DFT results

compound & symmetry & method & atomic volume [Å³ per atom] \\
\hline
ordered Hf₁.₅Zr₁.₅In₄ & Amm2 & PET-MAD-S 1.6 (machine-learned potential) & 23.4 \\
CaCoNiSi2 & I-4m2 & r2SCAN & 14.9 \\